crystal & space group & method & remark & formation energy [eV per atom] \\
\hline
LuInGa & No. 187 & DFT (r2SCAN) & - & -0.47 \\
ScCuSe2 & No. 12 & DFT (PBEsol) & - & -1.13 \\
Pd2AuAgSn & No. 156 & optB88-vdW & - & -0.18 \\
MoRu2Al & No. 123 & hybrid DFT (HSE06) & doubtful: it includes the strain energy of another functional's geometry & -0.48 \\
HfCr2SiC4 & No. 156 & hybrid DFT (HSE06) & - & 0.49 \\
ScPtNiZn & I-4m2 & WC & doubtful: it includes the strain energy of another functional's geometry & -0.72 \\
TiGe2C3 & P63mc & DFT (PBEsol) & - & 0.26 \\
Bi3SbS4F4 & No. 6 & rVV10 & - & -1.39 \\
NbW2RuN4 & No. 156 & DFT (PBEsol) & - & -0.42 \\
ordered AlSi0.25Ge0.75P & No. 8 & r2SCAN+SOC & - & -0.42 \\
Ta2CoNi3 & No. 166 & DFT (r2SCAN) & - & -0.19 \\
WNbMo3 & No. 160 & OFR2 & - & -0.08 \\